Simulation summary

MnAu2(001) slab (space group I4/mmm), 17.4 Å film
functional: GGA-PBE
density of states within about 0.2 eV of the Fermi level: 0.438 states/eV per atom
spin polarisation near the Fermi level: -34.42 %
largest spin moment on one atom: 3.971 μB

Ba3Al2Si2(010) slab (space group Immm), 5.0 Å film
functional: r²SCAN
density of states within about 0.2 eV of the Fermi level: 0.961 states/eV per atom

AgInSn(11-20) slab (space group P3m1), 8.7 Å film
functional: GGA-PBEsol
density of states within about 0.2 eV of the Fermi level: 0.345 states/eV per atom

In2GaS4 (space group P3m1), sheet, 1 layer
functional: PBEsol+D3(BJ)
density of states within about 0.2 eV of the Fermi level: 0.411 states/eV per atom